Simulation summary

Calculations on substitutional Sn on an In site with added H near the amorphous HfO$_{2}$/amorphous In$_{2}$O$_{3}$ interface (d$_{int}$ = 3.0 Å (in a-In$_{2}$O$_{3}$, from interface #1)) with hybrid DFT (HSE06) (remark: one site in one model; a metastable level; the glass itself may hold the carrier; this method missed its lab check) yield an E$_{t}$ − E$_{v}$ (+3/+2), a-In$_{2}$O$_{3}$ of 0.21 eV.